Calculated properties

ordered Rb1.5K0.5AgSb in Pm, #6, germanium at the antimony position (site 2 of 2), 1 of 8 replaced | r2SCAN | substitution energy: 1.87 eV
Au4InSn2 in Pbam, Zn substituting for In, 1 in 4 | HSE06 (remark: doubtful: it relaxed to a cell whose proportions differ from the given one's by over 8%) | substitution energy: 0.24 eV
Al1 Ca2 Ni4 Si3 in C222, #21, antimony at the silicon position (4-fold site), 1 of 9 replaced | HSE06 (remark: doubtful: the cells may differ in a second way, such as a distortion that only some of them made, so their differences needn't come from the stated change) | substitution energy: -0.16 eV
Mo2GaC MAX phase in P63/mmc, Au substituting for Mo, 1 in 16 | PET-MAD-S 1.6 (machine-learned potential) | substitution energy: 1.43 eV
Hf6NiSi2 in P-62m, Ge substituting for Si, 1 in 6 | SG4 (remark: doubtful: it includes the strain energy of another functional's geometry) | substitution energy: 0.10 eV
ordered PtS0.8Se0.6Te0.6 in P1, #1, phosphorus at the sulfur position (site 4 of 4), 1 of 8 replaced | PET-OMAD-S (machine-learned potential) (remark: doubtful: it includes the strain energy of another functional's geometry) | substitution energy: 0.22 eV
Ge6 Rh7 Sc4 in Im-3m, #229, niobium at the scandium position, 1 of 8 replaced | PET-OMat-S (machine-learned potential) | substitution energy: 1.79 eV
Cu5 Sc1 in F-43m, #216, titanium at the scandium position, 1 of 4 replaced | optPBE-vdW | substitution energy: 0.97 eV
Br4 Hg1 Li2 in P-42m, #111, gallium at the mercury position, 1 of 4 replaced | mBEEF (remark: doubtful: it includes the strain energy of another functional's geometry) | substitution energy: 0.07 eV
K4 O12 Zr5 in P-3m1, #164, cesium at the potassium position (site 2 of 2), 1 of 8 replaced | WC (remark: doubtful: it includes the strain energy of another functional's geometry) | substitution energy: 0.37 eV
Hf1 Ni2 Si2 in I4/mmm, #139, manganese at the nickel position, 1 of 10 replaced | r2SCAN-L (remark: doubtful: it includes the strain energy of another functional's geometry) | substitution energy: 0.73 eV
chalcopyrite CuBSe2, iodine at the selenium position, 1 of 16 replaced | HSE06 | substitution energy: 2.56 eV
RbI3 in Pnma, Cs substituting for Rb, 1 in 8 | r2SCAN+D3(BJ) | substitution energy: -0.17 eV
Bi1 O2 in C2/c, #15, phosphorus at the bismuth position (6-fold site), 1 of 12 replaced | r2SCAN | substitution energy: -2.36 eV
In1 Sn1 in P-6m2, #187, lead at the indium position, 1 of 18 replaced | OFR2 (remark: doubtful: it includes the strain energy of another functional's geometry) | substitution energy: 0.01 eV
mcbirneyite (Cu3V2O8), bromine at the oxygen position (site 2 of 4), 1 of 16 replaced | optPBE-vdW (remark: doubtful: it includes the strain energy of another functional's geometry) | substitution energy: 1.43 eV
ordered Hf0.5Ti0.5S1.25Se0.75 in Pm, #6, bismuth at the selenium position (site 1 of 3), 1 of 6 replaced | PET-OMat-S+D3(BJ) (machine-learned potential) | substitution energy: 2.14 eV
Zr5Co2Ga in I4/mcm, Li substituting for Ga, 1 in 4 | PBEsol | substitution energy: 2.20 eV
Al4 Ni1 Pt1 Ru2 in P4mm, #99, palladium at the ruthenium position (14-fold site), 1 of 8 replaced | r2SCAN (remark: doubtful) | substitution energy: -0.56 eV
O2 Si1 in P1, #1, bromine at the oxygen position (site 3 of 8), 1 of 32 replaced | PBEsol | substitution energy: 5.34 eV
ordered InP0.375As0.625 in P3m1, #156, mercury at the indium position (site 3 of 8), 1 of 24 replaced | PBEsol | substitution energy: 1.09 eV
Mo2 S8 Ta1 Zr1 in Pmm2, #25, bismuth at the molybdenum position (site 1 of 2), 1 of 4 replaced | HSE06+D3(BJ) | substitution energy: 4.13 eV
Ba2 Cd1 Se3 in Pnma, #62, indium at the cadmium position, 1 of 8 replaced | r2SCAN (remark: doubtful) | substitution energy: 0.85 eV
L12 PtCu3, niobium at the platinum position, 1 of 8 replaced | HSE06 | substitution energy: 2.04 eV
alpha-FeSi2, vanadium at the silicon position, 1 of 16 replaced | PBEsol | substitution energy: 1.10 eV
Ge3 Ti5 in P-31m, #162, tin at the germanium position, 1 of 18 replaced | r2SCAN | substitution energy: 1.23 eV
stannite-type Cu2CdSnS4, tellurium at the copper position, 1 of 8 replaced | r2SCAN (remark: doubtful) | substitution energy: 2.70 eV
Ba1 Br2 H2 O7 in C2/c, #15, sulfur at the oxygen position (site 4 of 4), 1 of 14 replaced | r2SCAN | substitution energy: 2.06 eV
Cu5 Pt3 in Cmmm, #65, cadmium at the copper position (site 1 of 3), 1 of 20 replaced | LDA (remark: doubtful: it includes the strain energy of another functional's geometry) | substitution energy: -0.39 eV
Ba1 Bi1 La1 Ni1 O6 in Cm, #8, phosphorus at the bismuth position, 1 of 4 replaced | r2SCAN (remark: doubtful: the cells may be in different spin or electronic states, so their differences needn't come from the stated change) | substitution energy: -5.15 eV
Ge2MnSe4 in R-3m, Ti substituting for Mn, 1 in 4 | r2SCAN+rVV10 | substitution energy: -1.46 eV
ordered NaBr0.2I0.8 in I4/mmm, #139, selenium at the iodine position (site 2 of 2), 1 of 12 replaced | PBEsol | substitution energy: 2.54 eV